First-principles data

When BaMg3ZnTe5 (P2_13) is calculated with r2SCAN meta-GGA, the shear modulus is 13 GPa and the Young's modulus is 34 GPa.

When Mg17Zn5Ga2Se24 (Pm) is calculated with r2SCAN meta-GGA, the shear modulus is 19 GPa and the Young's modulus is 50 GPa.